Calculated properties

Q: What does r2SCAN+rVV10 give for NaCl-type americium monoantimonide (110) (AmSb termination above AmSb)?
A: The scalar surface stress ½ Tr f (positive if tensile) is 0.4 N/m.

Task: estimate the DFT (r2SCAN) result for GaPt$_5$Ti (100) (P4/mmm) (a half layer of TiPt$_2$ termination above Pt$_3$Ga).
Answer: scalar surface stress ½ Tr f (positive if tensile) 1.7 N/m

Q: What does DFT (r2SCAN) give for silver diphosphide (10-1) (P2$_1$/c) (P termination above P and Ag)?
A: The scalar surface stress ½ Tr f (positive if tensile) is 0.9 N/m.

Q: What does r2SCAN+U give for the (10-2) surface of BaCaVO(PO4)2 (P21/c) (ending in Ba over O)?
A: The scalar surface stress ½ Tr f (positive if tensile) is 0.1 N/m.

Task: estimate the DFT (r2SCAN) result for the (301) surface of Al8Si (I4/mmm) (ending in Al8Si over Al8Si).
Answer: scalar surface stress ½ Tr f (positive if tensile) 2.2 N/m

Q: What does r2SCAN+rVV10 give for Bi$_2$SnLa$_4$ (001) (I-42d) (a half layer of Bi termination above 2 La)?
A: The scalar surface stress ½ Tr f (positive if tensile) is 0.5 N/m.

Task: estimate the DFT (r2SCAN) result for Cu$_3$Sr$_2$ (110) (Cmcm) (Sr termination above Sr and Cu).
Answer: scalar surface stress ½ Tr f (positive if tensile) 0.7 N/m

Q: What does DFT (r2SCAN) give for NbBaO$_3$ (10-10) (P6$_3$/mmc) (a half layer of Ba$_2$O$_2$ termination above 2 O) (remark: The ionisation energy lies outside the usual range, so it may be wrong)?
A: The scalar surface stress ½ Tr f (positive if tensile) is 0.0 N/m.

Task: estimate the DFT (r2SCAN) result for the (10-10) surface of Pt2Si3 (P63/mmc) (ending in half a plane of Si over PtSi).
Answer: scalar surface stress ½ Tr f (positive if tensile) -0.8 N/m

Task: estimate the DFT (r2SCAN) result for CuMgAs (100) (P4/nmm) (a half layer of CuMgAs termination above CuMgAs).
Answer: scalar surface stress ½ Tr f (positive if tensile) 0.3 N/m

Task: estimate the DFT (r2SCAN) result for PdBa$_2$F$_6$ (100) (Cmce) (a half layer of Pd termination above 2 F).
Answer: scalar surface stress ½ Tr f (positive if tensile) -0.8 N/m

Task: estimate the DFT (r2SCAN) result for antiperovskite SnMn$_3$N (110) (a half layer of Mn termination above MnSnN).
Answer: scalar surface stress ½ Tr f (positive if tensile) 1.1 N/m

Task: estimate the r2SCAN+rVV10 result for PdS$_2$O$_8$ (010) (C2/m) (2 O termination above PdS$_2$O$_4$).
Answer: scalar surface stress ½ Tr f (positive if tensile) 0.1 N/m

Task: estimate the r2SCAN+rVV10 result for thorium monoarsenide (110) (Fm-3m) (a half layer of ThAs termination above ThAs).
Answer: scalar surface stress ½ Tr f (positive if tensile) 1.2 N/m

Q: What does r2SCAN+rVV10 give for Ba$_5$Sb$_4$ (201) (Cmce) (a half layer of Ba termination above Ba and 2 Sb)?
A: The scalar surface stress ½ Tr f (positive if tensile) is 0.1 N/m.

Q: What does DFT (r2SCAN) give for Cu$_6$Sr$_2$P$_5$ (101) (I4/mmm) (Cu termination above P, P, Cu and Sr)?
A: The scalar surface stress ½ Tr f (positive if tensile) is 1.5 N/m.

Task: estimate the DFT (r2SCAN) result for the (001) surface of ThCr2Si2-type LaCo2P2 (I4/mmm) (ending in half a plane of La over P).
Answer: scalar surface stress ½ Tr f (positive if tensile) 1.2 N/m

Q: What does DFT (r2SCAN) give for SnNi$_3$ (100) (Pmmn) (SnNi3 termination above SnNi3)?
A: The scalar surface stress ½ Tr f (positive if tensile) is 3.7 N/m.

Q: What does r2SCAN+U give for the (001) surface of NiVO3 (P-1) (ending in Ni over 3 O)?
A: The scalar surface stress ½ Tr f (positive if tensile) is -1.1 N/m.

Task: estimate the DFT (r2SCAN) result for the (10-10) surface of Zr6SiSb2 (P-62m) (ending in Zr over Sb).
Answer: scalar surface stress ½ Tr f (positive if tensile) 0.8 N/m

Task: estimate the DFT (r2SCAN) result for the (101) surface of Sc2Ge3 (Immm) (ending in half a plane of Ge over Sc).
Answer: scalar surface stress ½ Tr f (positive if tensile) 1.3 N/m

Task: estimate the DFT (r2SCAN) result for C14 Ru$_2$Sc (0001) (a half layer of Ru termination above Sc).
Answer: scalar surface stress ½ Tr f (positive if tensile) 1.3 N/m

Q: What does DFT (r2SCAN) give for AuKS$_5$ (100) (Ibam) (4 S termination above S)?
A: The scalar surface stress ½ Tr f (positive if tensile) is 0.1 N/m.

Task: estimate the DFT (r2SCAN) result for the (001) surface of KAsOF4 (P21/c) (ending in 2 F over KF).
Answer: scalar surface stress ½ Tr f (positive if tensile) 0.2 N/m